Simulation summary

Formula	Space group	System	Theory	Result
Fe4Co	Fmmm	(010) surface, 7.9 Å film	r²SCAN	highest spin magnetic moment among all atomic sites 3.027 Bohr magnetons
AsNi$_{2}$O$_{6}$Sc	R3	-	PBEsol+SOC	highest spin magnetic moment among all atomic sites 1.415 Bohr magnetons; largest orbital moment magnitude on any atom 0.122 Bohr magnetons
PbFCl-type ClOTb	-	(1 0 0) surface plane, 5.8 Å thick layer	PBEsol	highest spin magnetic moment among all atomic sites 5.799 Bohr magnetons
Gd$_{2}$O$_{7}$Si$_{2}$	P2$_{1}$/c	(0 1 0) surface plane, 11.0 Å thick layer	HISS	highest spin magnetic moment among all atomic sites 6.923 Bohr magnetons